Simulation summary

clean (10-10) surface of InN, reaction N2H4(g) → N2H3* + H* (dissociative adsorption; N2H3 goes to the In atom and H to the N atom) at two top atoms that face each other across a trough (bare In and bare N), 1.61 nm² surface cell | r2SCAN+rVV10 | d(N–In) at the TS (bond formed): 2.29 angstrom | d(H–N) at the TS (bond formed): 1.37 angstrom | d(N–H) at the TS (bond cleaved): 1.27 angstrom | lower bound on the imaginary frequency of the transition state: 1141 cm-1